Computed values

1. Pr2Zr3O8Cl2 (Pbcn): r2SCAN bulk modulus K 68 GPa
2. MnAl2Si (P2_1/c): r2SCAN magnetic moment 0.00 μ_B/atom
3. Zr4AlN2 (P6_3/mmc), (0001) slab: the study of adsorption in HSE06 (starting from r²SCAN's structures) ΔE_O* (HSE06) -3.281 eV
4. Li4Mn3Ti5O16 (P2_1): r²SCAN+U bulk modulus K 122 GPa
5. La7YSc8O24 (Cm): HSE06 theoretical fundamental gap including spin–orbit effects 5.90 eV, theoretical density 5.71 g/cm³, energy relative to the most stable decomposition products 9 meV/atom
6. WB4 (P63/mmc): r²SCAN+rVV10 elongation of the Wulff shape 1.34, Wulff shape flatness 1, percentage area of the main crystallographic form in the equilibrium habit 44 %, average surface energy γ_avg of the Wulff particle 3.562 J/m², formation energy of a 5-nanometer particle -0.012 eV atom⁻¹, sphericity of the Wulff shape 0.94
7. InTa3O9 (P2_1/m): HSE06 theoretical Eg^dir 4.63 eV, theoretical density 8.30 g/cm³, energy relative to the most stable decomposition products 62 meV/atom
8. MgAu2F8 (P2_1/c): r²SCAN+rVV10 shear modulus 19 GPa, Young modulus 48 GPa
9. Ga2GeI8 (C2/m): r²SCAN+rVV10 theoretical band-gap energy 1.94 eV
10. SrH(OH) (P21/m), (101) surface: r2SCAN surface energy σ 0.34 J/m²
11. TaV2C (Cmcm): r2SCAN elongation of the Wulff shape 1.02, Wulff shape flatness 1.14, percentage area of the main crystallographic form in the equilibrium habit 18 %, average surface energy γ_avg of the Wulff particle 3.15 J/m², formation energy of a 5-nanometer particle -0.150 eV atom⁻¹, sphericity of the Wulff shape 0.96
12. GaMo4Se4S4 (F-43m), (100) slab: r2SCAN surface energy σ 0.41 J/m²